Simulation summary

Q: What does r²SCAN with half a core hole give for an O atom (neighbours Ga at 1.87 Å (which has 4 O), Zn at 1.93 Å (4 O), In at 2.23 Å (6 O); 1.43 Å from the defect) at an O vacancy (charge +2; the missing O was bonded to 2 Ga and 1 Zn; nearest metals Zn at 2.0 Å, Ga at 2.3 Å, Ga at 2.6 Å, In at 3.0 Å and Ga at 3.7 Å) in amorphous oxide with a metal composition of In:Ga:Zn = 1:4:1 (1 eV broadening, energy scale calibrated to ZnO's measured peak) (remark: not checked against measurements; a learned potential made the glass; includes a lasting rearrangement of the glass)?
A: The O K-edge σ$_{abs}$ at peak 1 of 3 is 1.31 Mb, the maximum cross-section σ$_{max}$ of O K-edge absorption peak 2 of 3 is 1.20 Mb and the oxygen K-edge X-ray absorption cross section at peak 3 of 3 is 0.43 Mb.